First-principles data

(001)-oriented polar orthorhombic Hf0.5Zr0.5O2 (space group Pca2_1) between short-circuited (110)-oriented tungsten electrodes, thickness 8 cation layers, ordered alloy, bcc-W strained to the film's in-plane lattice, single domain, abrupt interfaces, cubic fluorite as the polarization reference, top interface enriched by 1/2 F per outermost cation, polarization pointing up
functional: LDA on r2SCAN+rVV10 geometries
remark: not checked against measurements
out-of-plane electric field in the film (negative if it opposes the polarization): 2.9 MV/cm

baddeleyite-type HfO2, nearest-neighbor N_i–Zr_Hf pair, charge 0, spin 1/2, about C1 symmetry, nucleus: Zr with 7 O at 2.05 to 2.32 Å and 1 N at 2.73 Å, part of the defect, 2.73 Å from the atom with the most spin
functional: HSE06
remark: this charge is never the stable one
quadrupole coupling eQVzz/h of ⁹¹Zr: -40.7 MHz
field-gradient asymmetry η: 0.55
net spin on the atom (in its Voronoi cell): 0.004 electrons
net s spin on the atom (in its PAW sphere): -0.001 electrons
net d spin on the atom (in its PAW sphere): 0.001 electrons
net f spin on the atom (in its PAW sphere): 0.001 electrons

bond-breaking step CF3CHO* → CF3CO* + H* on nitrogen-precovered iridium (111), 3.9 N nm⁻², in-plane cell area 1.03 nm²
functional: harmonic transition-state theory on rev-vdW-DF2
remark: this method missed its lab check on clean surfaces' barriers; any barrier to entering the layer is left out
log10 of the reaction probability per collision from the gas (300 °C, if the layer doesn't block it): -0.2

α-Al2O3, S_O defect, charge +1, spin 1/2, about C2 symmetry, nucleus: Al with 5 O at 1.77 to 2.06 Å and 1 S at 2.13 Å, 2.13 Å from the atom with the most spin, mean of 2 alike
functional: HSE06
remark: this charge is never the stable one; the isotropic part lacks core polarization
principal ²⁷Al hyperfine value (smallest in size): -14.0 MHz
principal ²⁷Al hyperfine value (middle in size): -14.6 MHz
principal ²⁷Al hyperfine value (largest in size): -14.8 MHz

hydroxylated (0001) surface of α-quartz SiO2 with 9.7 geminal silanol groups nm⁻², etch step (*O)SiF3 + HF(g) + HF(g) → *OH + HF(g) + SiF4(g) (HF breaking the last Si-O back bond, with a second HF as the proton's relay; once the site has reacted with 1 HF), surface area of 1.44 nm² per cell
functional: RPBE//r2SCAN+rVV10
remark: r2SCAN+rVV10 missed its lab check on barriers; a higher saddle may lie on the way; other bonds change too; the saddle covers only a later part of the step
activation barrier (from the adsorbed state): 1.24 eV
transition-state energy (relative to the separated reactants): 0.91 eV
overall barrier (largest rise from any state to a later one, desorption included): 1.24 eV

hydroxyl-covered monoclinic ZrO2(-111) with a bridging OH density of 4.5 × 10¹⁴ cm⁻², surface O atom (bonded to 3 Zr, and to Mo of the adsorbate; 0.7 Å below the adsorbate-free surface's top heavy atom) beside intact adsorbed MoOCl4, adsorbed at a surface density of 0.75 × 10¹⁴ per cm²
functional: r2SCAN ΔSCF on r2SCAN+rVV10 geometries
remark: its lab check passed, but had no case like this; a bond of the surface opens
core-level O 1s binding energy (from the vacuum level of the adsorbate-free surface, calibrated to one measured line): 535.05 eV
core-level O 1s binding-energy shift (relative to the substrate's own line): 0.39 eV
initial-state part of the O 1s shift (relative to the substrate's own line): 0.69 eV
final-state (screening) part of the O 1s shift (relative to the substrate's own line): -0.30 eV

WO3 glass, reaction W-O + H2 → W-H + H-O of one molecule with one W-O bond, attack on W bonded to 5 O, cleaving one typical 2.02 Å bond to O that bridges 2 W at 170°
functional: r2SCAN on r2SCAN+rVV10 geometries
remark: barely checked against measurements; a learned potential made the glass; its cells are open ones, with large voids; probably about 0.2 eV too low, to judge by coupled cluster on molecules; the search is unsure in glasses with a metal; reducing the cations instead may be far more favourable; the attacked bond doesn't fully break
transition-state energy (relative to the free gas and the empty glass): 1.85 eV
activation barrier (from the molecule's lowest state beside the bond): 1.90 eV

splitting of surface-bound SiH2I2 into adsorbed SiHI2 and one hydrogen adatom on the silicon-terminated (111) face of C54-structure TiSi2 precovered with 8.8 extra silicon atoms per square nanometer, in-plane cell area 1.36 nm²
functional: RPBE//rev-vdW-DF2
reverse activation barrier from the separately adsorbed products: 1.58 eV
energy of the transition state relative to the gas-phase reactant: 1.29 eV

Si(100)-(2×1), with one H on each dimer atom, etch step (*Si)Si(OH)3 + H2O(g) + H2O(g) → *SiH + H2O(g) + Si(OH)4(g) (H2O breaking the last Si-Si back bond, with a second H2O as the proton's relay; once the site has reacted with 2 H2O), 1.18 nm² cell
functional: r2SCAN+rVV10
remark: the saddle may be that of another motion
lower bound on the transition state's imaginary frequency: 66 cm-1

RhH(CO)4(a) → RhH(CO)3(a) + CO(a) on Rh(111) precovered with 6.0 × 10¹⁴ NH/cm², in-plane cell area 1.01 nm²
functional: RPBE//rev-vdW-DF2
remark: a bond is so stretched that an adsorbate may be little more than its pieces; the layer rearranges into a higher form than its reference, and a lower one may exist; an adsorbed state may be short-lived; it may split as it lands; no saddle, as the path falls straight to the products; the top lies below the separated reactants or products
energy of the proposed path's top above the adsorbed reactant: -0.03 eV

amorphous mixed oxide of indium, gallium and zinc in the atomic proportions 3:2:1, O atom (bonded to 2 In, 1 Ga and 1 Zn; 3.10 Å from the defect) at interstitial H (charge +1; as a hydroxyl; nearest metals Ga at 2.5 Å, In at 2.6 Å, In at 2.7 Å, In at 2.8 Å and In at 2.8 Å)
functional: r²SCAN
remark: such values missed their lab check; a learned potential made the glass
quadrupole coupling C_Q of ¹⁷O: 2.49 MHz
field-gradient asymmetry η: 0.88

HCOOH on Ru(0001) + 1.3 chd/nm² precoverage, 1.59 nm² cell, chd: 1,3-cyclohexadiene
functional: rev-vdW-DF2
remark: this method missed its lab check on clean surfaces; the search may have missed a lower arrangement of the layer
adsorption energy (negative if bound): -0.77 eV

the reaction NbF5* → NbF4* + F* on Si-terminated NbSi2(10-12) precovered with 9.8 H per nm², 1.53 nm² cell
functional: r2SCAN+rVV10//rev-vdW-DF2
remark: the same calculation in rev-vdW-DF2 missed its lab check on clean surfaces' barriers; the layer rearranges into a higher form than its reference, and a lower one may exist
energy of the transition state relative to the gas-phase reactant: -0.24 eV

NH-terminated TiN(111) (1 ML of NH on the sites of the next N layer), Hf atom (bonded to 4 Cl, and to 2 N of the surface) of intact adsorbed HfCl4, adsorbed at a surface density of 1.08 × 10¹⁴ per cm²
functional: r2SCAN ΔSCF on r2SCAN+rVV10 geometries
remark: not checked against measurements; an idealized termination; less sure for a transition metal in a compound
core-level Hf 4f7/2 binding-energy shift (relative to Hf bonded to 4 Cl in gaseous HfCl4, after adding the adsorbate-free surface's work function): -5.18 eV
initial-state part of the Hf 4f7/2 shift (relative to Hf bonded to 4 Cl in gaseous HfCl4, after adding the adsorbate-free surface's work function): -2.89 eV
final-state (screening) part of the Hf 4f7/2 shift (relative to Hf bonded to 4 Cl in gaseous HfCl4, after adding the adsorbate-free surface's work function): -2.29 eV

cubic GaAs, nearest-neighbor H_i–S_As pair, total magnetic moment 0 μB for q = +2 and 1 μB for q = +1, metastable configuration at q = +1
functional: HSE06
remark: one charge is never the lowest (negative U); the pair isn't bound at some charges
transition level above valence band (+2/+1): 0.93 eV
transition level below conduction band (+2/+1): 0.42 eV

amorphous mixed oxide of indium, gallium and zinc in the atomic proportions 2:3:1, Zn atom (bonded to 4 O; 3.49 Å from the defect) at an O vacancy (charge 0; the missing O was bonded to 1 In and 2 Ga; nearest metals In at 1.3 Å, Ga at 1.8 Å, Ga at 2.4 Å, In at 3.3 Å and Zn at 3.5 Å)
functional: r²SCAN
remark: such values missed their lab check; a learned potential made the glass
quadrupole coupling C_Q of ⁶⁷Zn: 15.9 MHz
field-gradient asymmetry η: 0.60

Ge(110) surface with each topmost Ge atom bonded to one H atom, etch step (*Ge)(*GeH)2GeH + H2(g) → (*GeH)2GeH2 + *GeH (H2 breaking the Ge-Ge back bond), simulation cell of 1.36 nm²
functional: HSE06-D3(BJ)//r2SCAN+rVV10
remark: r2SCAN+rVV10 missed its lab check on barriers
activation barrier (from the adsorbed state): 2.55 eV
transition-state energy (relative to the separated reactants): 2.50 eV
reverse barrier: 1.87 eV

silver as an impurity at the Σ = 11 (113) symmetrical tilt boundary about [1-10] in b.c.c. molybdenum, substituted for Mo, areal solute concentration 3.04 atoms/nm²
functional: r2SCAN + Landauer transport
remark: this method missed its lab check on pure metals' clean boundaries; may not be converged
specific resistance added to the clean boundary's: 0.233 fΩ m²
specific resistance: 1.09 fΩ m²
mean electron reflection probability: 57.1 %
Landauer conductance per area: 0.5234 ×10¹⁵ S/m²

amorphous gallium-zinc oxide (2:1 Ga:Zn), Ga atom (bonded to 4 O; 3.74 Å from the defect) at an O vacancy with one H 3.0 Å away (charge -1; as H on metal; the missing O was bonded to 2 Ga and 2 Zn; the metals nearest to the vacant site are Ga at 1.1 Å, Ga at 1.7 Å, Zn at 2.5 Å, Ga at 3.2 Å and Zn at 3.4 Å)
functional: r²SCAN
remark: such values missed their lab check; a learned potential made the glass; metals trap two of the electrons; includes a lasting rearrangement of the glass
quadrupole coupling C_Q of ⁷¹Ga: -18.6 MHz
field-gradient asymmetry η: 0.65

bare rutile SnO2(110), ordered monolayer of the amine C12H27N (R-NH2 → RNH2*, R = dodecyl), 3.11 molecules per nm², 2 per cell
functional: r2SCAN+rVV10 on rev-vdW-DF2 geometries
remark: this kind of calculation missed its lab check; sensitive to the slab's thickness; such changes were mostly too negative
change in work function on coating (the step in the vacuum level, with no band bending): -2.51 eV